DFT results

Within ωB97X-D3(BJ), gaseous Hf(SiCl3)(NMe2)3⁻ (doublet, anion of: tris(dimethylamido)(trichlorosilyl)hafnium) is found to have a lowest Hirshfeld spin population on one dimethylamido ligand of 0.02 and a highest Hirshfeld spin population on one dimethylamido ligand of 0.07.

A Zn atom (bonded to 4 O; 2.49 Å from the defect) at interstitial H (charge -1; as a hydroxyl; nearest metals Zn at 2.5 Å, Zn at 2.5 Å, Ga at 2.6 Å, Ga at 2.6 Å and Ga at 2.9 Å) in amorphous oxide with a metal composition of In:Ga:Zn = 1:2:1 was studied in HSE06 on r2SCAN geometries (remark: such values missed their lab check; a learned potential made the glass; metals trap two of the electrons, and in HSE06 such forms are almost never as stable as charge +1; includes a lasting rearrangement of the glass; the sign means little, as η is near 1), where its quadrupole coupling C_Q of ⁶⁷Zn equals 10.8 MHz.

the reaction Ni(tmeda)Cl2* → Ni(tmeda)Cl* + Cl* on Ni/Si-terminated NiSi(111) precovered with 2.6 N(CH3)2 per nm² (1.54 nm² cell, tmeda: tetramethylethylenediamine) was studied in harmonic transition-state theory on optB88-vdW//rev-vdW-DF2 (remark: the same calculation in rev-vdW-DF2 missed its lab check on clean surfaces' barriers; the barrier may be too high, as the path starts above the reactants' lowest state; any barrier to entering the layer is left out; may be too fast, as any rise to the separated fragments isn't counted), where its log10 of the reaction probability per collision from the gas (300 °C, if the layer doesn't block it) equals -0.6.

Within harmonic transition-state theory on optB88-vdW//rev-vdW-DF2, MoO(C6H6)* dissociation into MoO* and C6H6* on Mo(110) (remark: the same calculation in rev-vdW-DF2 missed its lab check on barriers; an adsorbate's ring lies on the surface, and has nearly left its metal; the saddle has no imaginary mode on a rigid slab) is found to have a log10 of the forward rate constant in s⁻¹ (200 °C) of 6.6, a log10 of the forward rate constant in s⁻¹ (300 °C) of 7.7 and a log10 of the forward rate constant in s⁻¹ (400 °C) of 8.4.